Simulation summary

Q: What does DFT (PBEsol) give for cubic tantalum rhodium boride TaRh₃B in Pm-3m, cubic (at the lattice parameters of HfRh₃B)?
A: The computed E_g is 0.00 eV.

Q: What does HSE06 hybrid DFT give for Fe2Co2Al in R-3m?
A: The computed E_g is 0.00 eV.